First-principles data

r2SCAN+U gives RbNiSbF6 (P3) a shortest Ni–F distance of 1.96 angstrom, a shortest Sb–F distance of 2.08 angstrom and a shortest Rb–F distance of 2.78 angstrom.
DFT-r2SCAN gives Sr2Au7Zn (P-4m2) a shortest Au–Au bond length of 2.68 angstrom, a shortest Au–Zn distance of 2.74 angstrom and a shortest Sr–Au distance of 3.21 angstrom.